Calculated properties

Crystal	Symmetry	System	Theory	Result
SnWMoS6	Cm	sheet, 2 layers	HISS+SOC	calculated smallest direct gap 1.188 eV; hole mass (harmonic mean over directions) 1.054 m_e
monoclinic AlGa2P3	C2, No. 5	(100) surface, film thickness 5.8 Å	PBEsol	surface energy 1.01 J/m²